First-principles data

calcite-type AlBO3 (R-3c) by MACE-MPA-0 (machine-learned potential) → elastic constant C44 94.83 GPa, Poisson's ratio (Hill average) 0.252, longitudinal speed of sound in a polycrystal 10.58 km/s, transverse speed of sound in a polycrystal 6.093 km/s, elastic Debye temperature 996.9 K
Li6Hf2O7 (C2/c), +1.2% uniaxial strain along [100] by PBE → longest distance from Hf to its first shell of neighbours 2.146 Å, mean transverse strain -0.271 %
InGa2PAs2 (P3m1) by PBEsol → volume 24 Å³ per atom
Nb3MoS8 (Pmm2), +1% uniaxial strain along [001] by rev-vdW-DF2 → volume 19 Å³ per atom